Simulation summary

r2SCAN predicts that Ba2ScRhO6 (Fm-3m) has an optical reflectivity R at 450 nm of 13 %, an optical reflectivity R at 550 nm of 9 %, an optical reflectivity R at 633 nm of 24 % and an optical reflectivity R at 650 nm of 26 %. r2SCAN+rVV10 gives Cs<sub>2</sub>NaAsBr<sub>6</sub> (Fm-3m, #225) a normalized first moment of the occupied Br 4p projected density of states about the VBM of -1.42 eV.